DFT results

Ag4Pd4Au2Po4Te7 (C2/m) by r²SCAN → magnetic moment 0.00 μB per atom
CaP (Fm-3m) by r²SCAN (remark: the magnetic order is undecided) → magnetic moment 0.00 μB per atom
Ti6Sb2O (P-3m1) by r²SCAN → magnetic moment 0.00 μB per atom
spinel CuAl5S8 by r²SCAN → magnetic moment 0.00 μB per atom